FePtO4 in P21/m was studied in r2SCAN meta-GGA, where its density equals 8.32 g/cm³ and its cohesive energy equals 4.57 eV/atom.
Within r2SCAN meta-GGA, RbMgVO4 in P63 is found to have a density of 3.05 g/cm³, an energy above competing phases of 2 meV/atom and a cohesive energy of 5.32 eV/atom.
In experiments on SiO2 (amorphous, fused quartz), the density is 2200 kg/m³ (298 K). In experiments on SiO2 (phase not stated), the cohesive energy is 1864.9 kJ/mol (standard enthalpy of atomization). Within DFT (PBE), SiO2 (silica) in I-43m is found to have a density of 1.72 g/cm³, an energy above competing phases of 6 meV/atom and a cohesive energy of 6.38 eV/atom.
LiOsB in Fddd was studied in r2SCAN meta-GGA, where its density equals 9.41 g/cm³, its cohesive energy equals 5.48 eV/atom and its states at Fermi level equals 0.34 per eV per atom.
Within r2SCAN meta-GGA, LaNi5P3 in Cmcm is found to have a density of 7.25 g/cm³, a cohesive energy of 5.01 eV/atom and a states at Fermi level of 0.64 per eV per atom.
BaFe2S3 in Cmcm was studied in DFT (PBEsol), where its density equals 5.09 g/cm³ and its states at Fermi level equals 0.32 per eV per atom.
ScAlCO in R-3m was studied in r2SCAN meta-GGA, where its density equals 3.58 g/cm³, its energy above competing phases equals 15 meV/atom and its cohesive energy equals 6.43 eV/atom.
Within r2SCAN+rVV10, Cs4CdBi2 in R-3m is found to have a density of 4.47 g/cm³, an energy above competing phases of -10 meV/atom and a cohesive energy of 1.87 eV/atom.
MnSbO4 in Cmmm was studied in r2SCAN+rVV10, where its density equals 5.95 g/cm³, its energy above competing phases equals -25 meV/atom and its cohesive energy equals 4.79 eV/atom.
Within r2SCAN meta-GGA, ZnPdPt2O6 in Cmmm is found to have a density of 9.80 g/cm³, an energy above competing phases of -34 meV/atom and a cohesive energy of 4.26 eV/atom.
Li2MnO2 in P-3m1 was studied in r2SCAN+rVV10, where its density equals 3.72 g/cm³ and its cohesive energy equals 4.44 eV/atom.
La2ZnO2Cl4 in P-4m2 was studied in r2SCAN meta-GGA, where its density equals 4.44 g/cm³, its energy above competing phases equals 41 meV/atom and its cohesive energy equals 5.00 eV/atom.
Within r2SCAN meta-GGA, GdPt4Hg in F-43m is found to have a density of 17.26 g/cm³, an energy above competing phases of -86 meV/atom, a cohesive energy of 5.35 eV/atom and a states at Fermi level of 0.31 per eV per atom.
Within r2SCAN+rVV10, CsK2Ag3Sb2 in R-3m is found to have a density of 5.09 g/cm³, an energy above competing phases of -20 meV/atom and a cohesive energy of 2.64 eV/atom.
KBiO2 in C2/c was studied in r2SCAN+rVV10, where its density equals 6.31 g/cm³, its energy above competing phases equals -58 meV/atom and its cohesive energy equals 3.84 eV/atom.
Sr3PtI4 in P6_3/m was studied in r2SCAN+rVV10, where its density equals 5.70 g/cm³, its energy above competing phases equals 66 meV/atom and its cohesive energy equals 3.82 eV/atom.